{"compound": "BAs", "space_group": "F-43m, no. 216", "system": "Frank partial at the edge of a vacancy-type faulted loop, Burgers vector 1/3⟨111⟩, line along ⟨110⟩, fault plane (111), core structure: 5/7 ring, with every atom fourfold, dipole array with cores 14 Å apart", "method": "r²SCAN", "remark": "not checked against measurements; the cell has little or no gap, so it may not be converged", "shortest B-As bond length at the B core [angstrom]": 1.96, "largest B–As bond distance at the B core [angstrom]": 2.30, "shortest B–B bond in the B dislocation core [angstrom]": 1.86, "largest B–B bond distance at the B core [angstrom]": 1.89}